DFT results

A Si dangling bond (backed by three Si, a model of the Pb1 centre) with B in place of the Si near the interface of SiO2 on Si(001) (0.7 Å from interface 2 on the Si side) was studied in r2SCAN (remark: one site in one model; shallow levels aren't counted), where its stable defect charge at E_F − E_V = 0, with E_V that of Si equals 0.00 e and its stable charge state at the Si CBM equals -1 e.

interstitial H near the interfaces of the Hf0.5Zr0.5O2/SiO2/Si(001) structure (2.0 Å into the amorphous Hf0.5Zr0.5O2 from interface 3, the second interface of SiO2 with Hf0.5Zr0.5O2, bonded to 1 O at charge +1, bonded to 1 Hf + 1 Zr at charge -1) was studied in HSE06 (remark: one site in one model; shallow levels aren't counted; its depth differs with its charge), where its stable defect charge at E_F − E_V = 0, with E_V that of Si equals 1 e and its stable charge state at the Si CBM equals -1 e.

Si dangling bond back-bonded to two N and one O near the Si4O5N2/Si(001) interface (distance from interface 1 into the amorphous Si4O5N2: 1.9 Å) was studied in HISS (remark: one site in one model; shallow levels aren't counted), where its stable defect charge at E_F − E_V = 0, with E_V that of Si equals 1 e and its stable charge state at the Si CBM equals 0.00 e.

interstitial H near the interface of HfO2 on Si(001) (6.9 Å into the amorphous HfO2 from interface 2, the lower (001) face of Si against HfO2, bonded to 1 O at charge +1, bonded to 2 Hf at charge -1) was studied in TASK (remark: one site in one model; shallow levels aren't counted), where its stable defect charge at E_F − E_V = 0, with E_V that of Si equals 1 e and its stable charge state at the Si CBM equals -1 e.

V_N defect in the interface region of Si3N4 on Si(001) (site in the amorphous Si3N4 film, 0.2 Å off interface 2, CN = 3 (Si)) was studied in r2SCAN (remark: one site in one model; shallow levels aren't counted; a nearby site is lower; a lower state of another sort isn't counted), where its stable defect charge at E_F − E_V = 0, with E_V that of Si equals 1 e and its stable charge state at the Si CBM equals -1 e.

a Si dangling bond back-bonded to three Si atoms near the interface of a Si(001)/SiO2/Al2O3 stack (top interface SiO2/Si(001), no. 1, 0.5 Å on the Si side) was studied in HSE06 (remark: one site in one model; shallow levels aren't counted), where its stable defect charge at E_F − E_V = 0, with E_V that of Si equals 0.00 e and its stable charge state at the Si CBM equals -1 e.

a Si dangling bond (three Si back bonds) near the interface of La-doped HfO2/SiO2/Si(001) (top interface SiO2/Si(001), no. 1, 0.7 Å on the Si side) was studied in r2SCAN (remark: one site in one model; shallow levels aren't counted), where its stable defect charge at E_F − E_V = 0, with E_V that of Si equals 0.00 e and its stable charge state at the Si CBM equals -1 e.

H_i close to the Si(001)–Al2O3 boundary (1.5 Å into the amorphous Al2O3 from interface 2, the lower (001) face of Si against Al2O3, bonded to 1 O at charge +1, bonded to 1 Si at charge -1) was studied in r2SCAN (remark: one site in one model; shallow levels aren't counted; its depth differs with its charge), where its stable defect charge at E_F − E_V = 0, with E_V that of Si equals 1 e and its stable charge state at the Si CBM equals -1 e.

an N dangling bond (backed by two Si) near the interface of Si2N2O on Si(001) (3.2 Å into the amorphous Si2N2O from interface 2) was studied in HISS (remark: one site in one model; shallow levels aren't counted), where its stable defect charge at E_F − E_V = 0, with E_V that of Si equals 0.00 e and its stable charge state at the Si CBM equals -1 e.

a Si dangling bond back-bonded to three Si atoms near the interface of a Si(001)/SiO2/ZrO2 stack (top interface SiO2/Si(001), no. 1, 0.6 Å on the Si side) was studied in HISS (remark: one site in one model; shallow levels aren't counted), where its stable defect charge at E_F − E_V = 0, with E_V that of Si equals 1 e and its stable charge state at the Si CBM equals -1 e.